DFT results

rev-vdW-DF2 predicts that the band of the bend of CH bonded to two C and Hf (the 5th highest in wavenumber of 5 such; 3 modes per cell) at the reacting site after the step O-Hf(C5H5)(NMe2)(OH)* + H2O → O-Hf(C5H5)(OH)2* + HNMe2 (earlier: HfCp(NMe2)3 binds at O-H and loses NMe2 as HNMe2, then H2O replaces the grafted group's NMe2 with OH, releasing HNMe2) on α-cristobalite SiO2(101) with 4.9 single silanols per nm² (1.6 nm² cell) (remark: not checked against measurements; the product may have lower forms) has an infrared intensity (per cell, field normal to the surface) of 64 km/mol. rev-vdW-DF2 predicts that the band of the rock of GeH3 bonded to Ge (2 modes per cell) at the reacting site after the step GeH4(g) + Cl* → GeH3* + HCl(g) (at a surface Ge atom next to Si) on Cl-covered Si(001)-2×1 (2.4 nm² cell) (remark: not checked against measurements; the product may have lower forms) has an infrared intensity (per cell, field normal to the surface) of 0.2 km/mol. rev-vdW-DF2 predicts that the band of the bend of OH bonded to two Hf (mixed with the bend of SiH bonded to Hf and two O; the 2nd highest in wavenumber of 4 such; one mode per cell) at the reacting site after the step O-H* + SiH3(NSi2H6) → O-SiH3* + disilazane on hydroxylated m-HfO₂(1̄11) with 2.3 terminal and 2.3 bridging OH groups per nm² (cell covering 1.3 square nanometres) (remark: not checked against measurements; the product may have lower forms) has an infrared intensity (per cell, field normal to the surface) of 2.2 km/mol. DFT (PBEsol) gives the band of the antisymmetric N-H stretch of weakly hydrogen-bonded NH2 bonded to Hf and Si (the lower in wavenumber of 2 such; one mode per cell) at the reacting site after the step N-H* + N-HfCl3* → (N)2HfCl2* + HCl (earlier: HfCl4 binds at N-H and loses Cl as HCl) on (0001) surface of β-Si₃N₄ bearing 6.0 NH₂ and 6.0 NH per square nanometer (cell covering 1.5 square nanometres) (remark: not checked against measurements; another conformer than in r2SCAN+rVV10; the product may have lower forms; rough, from few k-points) an infrared intensity (per cell, summed over both in-plane directions) of 28 km/mol. DFT (PBEsol) predicts that the band of the O-H stretch of hydrogen-bonded OH bonded to Ga and In (the higher in wavenumber of 2 such; one mode per cell) at the reacting site before the step O-SiH2(NEt2)* + H2O → O-SiH2(OH)* + HNEt2 (earlier: SiH2(NEt2)2 binds at O-H and loses NEt2 as HNEt2) on amorphous InGaZnO4 with 6.9 OH per nm² (1.2 nm² cell) (remark: not checked against measurements; one small patch, and a learned potential made the glass; rough, from few k-points) has an infrared intensity (per cell, summed over both in-plane directions) of 2000 km/mol. rev-vdW-DF2 predicts that the band of the symmetric C-H stretch of CH3 bonded to O (one mode per cell) at the reacting site after the step MeOH → OMe* + H* (MeOH dissociates at a bond to H) on ruthenium(0001) carrying a quarter monolayer of oxygen in hcp hollows, (2×2) (cell covering 1.0 square nanometres) (remark: not checked against measurements; the product may have lower forms) has an infrared intensity (per cell, field normal to the surface) of 15 km/mol.